Calculated properties

At the HSE06 on r²SCAN geometries level, a Ga atom (neighbours O at 1.90, 1.91, 1.93, 1.95 and 1.96 Å; nearest metal Ga at 2.89 Å; 4.76 Å from the defect) at an O vacancy holding one H (charge 0; as H on metal; the missing O was bonded to 2 Ga and 1 Zn; nearest metals Ga at 1.9 Å, Ga at 2.0 Å, Zn at 2.3 Å, Ga at 3.2 Å and Ga at 3.3 Å) in amorphous ternary oxide containing gallium and zinc in a mole ratio of 5 to 1 (remark: a learned potential made the glass; it may ionize in a larger cell; this form is never the stable one in HSE06) shows a site-projected s spin magnetisation (PAW sphere) of 0.002 electrons, a p-electron spin moment of the atom within its PAW sphere of 0.000 electrons and an atomic d spin population ρ_d within the PAW radius of 0.000 electrons.
At the DFT-r2SCAN level, a Ga atom (neighbours O at 1.80, 1.83, 1.83 and 1.89 Å; nearest metal Zn at 2.90 Å; 4.4 Å from the defect) at an O vacancy holding two H (charge +1; as H2; the missing O was bonded to 1 In, 1 Ga and 1 Zn; nearest metals In at 2.1 Å, Zn at 2.4 Å, Zn at 2.9 Å, Ga at 3.0 Å and Ga at 3.2 Å) in amorphous InGaZnO4 (cooled at 3 K/ps) (remark: a learned potential made the glass; it may ionize in a larger cell; this form is never the stable one in HSE06) shows a site-projected s spin magnetisation (PAW sphere) of 0.006 electrons, a p-electron spin moment of the atom within its PAW sphere of 0.006 electrons and an atomic d spin population ρ_d within the PAW radius of 0.001 electrons.
At the DFT-r2SCAN level, an In atom (neighbours O at 2.10, 2.16, 2.18, 2.21, 2.23 and 2.45 Å; nearest metal Ga at 3.18 Å; 4.3 Å from the defect) at an O vacancy (charge +1; the missing O was bonded to 1 In and 2 Ga; nearest metals Ga at 1.8 Å, Ga at 2.0 Å, In at 2.3 Å, In at 3.3 Å and Ga at 3.5 Å) in amorphous ternary oxide containing indium and gallium in a mole ratio of 1 to 2 (remark: a learned potential made the glass; it may ionize in a larger cell; this form is never the stable one in HSE06) shows a site-projected s spin magnetisation (PAW sphere) of 0.005 electrons, a p-electron spin moment of the atom within its PAW sphere of 0.002 electrons and an atomic d spin population ρ_d within the PAW radius of 0.001 electrons.
At the HSE06 on r²SCAN geometries level, a Ga atom (neighbours O at 1.81, 1.84 and 1.90 Å; nearest metal Ga at 2.73 Å; 1.64 Å from the defect) with the most spin in its sphere at an O vacancy (charge +1; the missing O was bonded to 2 Ga and 1 Zn; nearest metals Ga at 1.6 Å, Ga at 1.8 Å, Zn at 2.5 Å, Ga at 3.4 Å and Zn at 3.5 Å) in amorphous In-Ga-Zn-O (In:Ga:Zn = 1:3:6) (remark: a learned potential made the glass; this form is never the stable one in HSE06) shows a site-projected s spin magnetisation (PAW sphere) of 0.054 electrons, a p-electron spin moment of the atom within its PAW sphere of 0.096 electrons and an atomic d spin population ρ_d within the PAW radius of 0.015 electrons.